Simulation summary

formula & space group & case & theory & specific surface energy [J m⁻²] \\
\hline
PtYP(0001) & P-6m2 & terminated by half a layer of Y over PtP & r2SCAN & 1.7 \\
Mg2BaSb2(101) & I4/mmm & terminated by Sb over Mg & r²SCAN+rVV10 & 0.7 \\
scandium sulfate(0001) & R-3c & terminated by Sc over 3 O & r2SCAN & 0.9 \\
C12H8Ag2N4 & C2/c & (100) surface, ending in half a plane of Ag over N & r²SCAN+rVV10 & 0.4 \\